Simulation summary

r²SCAN gives baddeleyite-type tantalum oxynitride a ρ_calc of 10.95 g/cm3, a formation energy with respect to competing phases of -53 meV atom⁻¹ and a cohesive energy of 7.37 eV/atom.
r2SCAN+U gives WMoO6 [P2_1, No. 4] a ρ_calc of 5.91 g/cm3 and a formation energy with respect to competing phases of 1 meV atom⁻¹.